When CuAu-ordered InGaP2 (P-4m2, tetragonal) is calculated with HSE06 (remark: doubtful: it includes the strain energy of another functional's geometry), the mixing energy relative to InP and GaP in the F-43m structure is 25.33 meV per atom.
We ran GFN1-xTB (tight binding) on luzonite-type InGa3P4 (P-43m) and found that its mixing energy relative to InP and GaP in the F-43m structure is -98.55 meV per atom.